Computed values

When Li on Zn's site next to a vacancy of O in InGaZnO4 (P2/m) (Ga and Zn ordered in rows, charge 0, spin 1/2, on the O site with 3 In and 1 Zn at a mean 2.12 Å, about Cs symmetry) is calculated with PBEsol on HSE06 geometries (remark: this charge is never the stable one), the N↑ − N↓ summed over all Ga atoms is 0.04 electrons, the N↑ − N↓ summed over all In atoms is 0.38 electrons, the N↑ − N↓ summed over all Li atoms is 0.03 electrons, the N↑ − N↓ summed over all O atoms is 0.52 electrons and the N↑ − N↓ summed over all Zn atoms is 0.03 electrons.

We ran PBEsol on HSE06 geometries on a Ti interstitial defect in gallium nitride (GaN) (S = 3/2 center, net charge +1, symmetry ~C3v) (remark: the ground state is unsure) and found that its N↑ − N↓ summed over all Ga atoms is 0.55 electrons, its N↑ − N↓ summed over all N atoms is 0.81 electrons and its N↑ − N↓ summed over all Ti atoms is 1.64 electrons.

We ran PBEsol on HSE06 geometries on the O vacancy in β-gallium oxide (S = 1/2 center of charge +1 and roughly Cs symmetry, on the O site coordinated by 3 Ga at 1.91 Å on average) (remark: this charge is never the stable one) and found that its N↑ − N↓ summed over all Ga atoms is 0.59 electrons and its N↑ − N↓ summed over all O atoms is 0.41 electrons.

When the Ga vacancy in gallium phosphide (GaP) (charge q = -1, electron spin 1, symmetry ≈ C_3v) is calculated with PBEsol on HSE06 geometries, the N↑ − N↓ summed over all Ga atoms is 0.24 electrons and the N↑ − N↓ summed over all P atoms is 1.76 electrons.